First-principles data

When grossite CaAl4O7 (100) (top layer O, then Al) is calculated with r²SCAN, the specific surface energy is 1.04 J m-2.
When Pr5 Sn3 (10-11) (P63/mcm) (top layer Sn, then half a layer of Pr and Pr) is calculated with r²SCAN, the isotropic surface stress f (tensile positive) is 0.2 N/m.
We ran r²SCAN on an isolated Mn solute atom in Ni1 Pt3 (P4/mmm) (remark: it replaces Pt; with a chemical potential of -0.03 eV for the replaced atom) and found that its heat of solution ΔH_sol from the pure element is -1.62 eV.
When an O monovacancy in Ba2 O5 W1 (Pnma) (site 4a at 0 0 0) is calculated with r²SCAN with HSE06 band edges (remark: further charges may be stable), the number of unpaired electrons per defect of charge +2 is 0.00, the number of unpaired electrons per defect of charge +1 is 1 and the number of unpaired electrons per defect of charge 0 is 0.00.
We ran r²SCAN with HSE06 band edges on AlVO4 (I-4) and found that its p-type doping limit above the VBM is 1.56 eV.
We ran HSE06 on antisite S on the Bi sublattice in Bi1 S3 Sc1 (P21/m) and found that its trap level Et − Ev (+/-) is 0.73 eV and its trap depth Ec − Et (+/-) is 1.08 eV.
We ran HSE06 on a defect pair of a substitutional Al atom and a substitutional Sb atom in α-Ge and found that its magnetic moment (q = 0) is 0 μ_B.
We ran r²SCAN with HSE06 band edges on interstitial H in SrC2O2N2 (R3c) (in the growth that favours it most) and found that its formation energy for EF in the middle of the band gap is 1.20 eV.
When diffusion of interstitial Ta in C1 Si1 (3C, 4+ charge state, unpaired electrons: 1) is calculated with RPA+ on HSE06's orbitals (remark: this method missed its lab check), the E_mig for diffusion in three dimensions is 2.33 eV.
We ran r²SCAN on a dilute Al solute in YSi2 (P6/mmm) (remark: it replaces Si) and found that its E_sol at the solubility limit is -0.15 eV, its relaxation volume ΔV_rel is 4.1 Å³ per solute atom and its strongest solute–vacancy binding energy among neighboring sites is -0.23 eV.
When hexagonal TaSi2 (10-11) (top layer half a layer of Si, then Si) is calculated with r²SCAN, the workfunction is 4.66 eV. Measurements on TaSi2 (P6222) find a work function of 4.71 eV (298 K).
We ran r²SCAN with HSE06 band edges on Cl at the S position in rocksalt CdS (in the growth that favours it most) (remark: Its formation energy is below zero at every Fermi level, so either the crystal takes up this defect in bulk, or a competing phase that would limit it isn't listed) and found that its formation energy for EF in the middle of the band gap is -0.73 eV.
We ran r²SCAN+rVV10 with HSE06 band edges on Mg at the Al position in Al1 Cd1 Sb1 Te1 (R3m) (in the growth that favours it most) and found that its formation energy for EF in the middle of the band gap is 0.47 eV.
When O at the P position in Cd2 Ge1 P4 Sn1 (I-4) is calculated with r²SCAN with HSE06 band edges (remark: further charges may be stable), the trap level Et − Ev (+/-) is 0.86 eV and the trap depth Ec − Et (+/-) is 0.54 eV.
When a defect pair of Mg at the Al position and the Cu interstitial in alpha-Al2O3 (R-3c) is calculated with r²SCAN (remark: Mg_Al–Cu_i(+2) can rearrange into a lower defect; Mg_Al–Cu_i can rearrange into a lower defect), the trap level Et − Ev (2+/+) is 0.92 eV.
We ran r²SCAN on a chemically disordered alloy of Zr3Ge0.75As0.25 (P42/n) and found that its mean Zr–Ge NN distance is 2.84 Å and its mean Zr–As NN distance is 2.84 Å.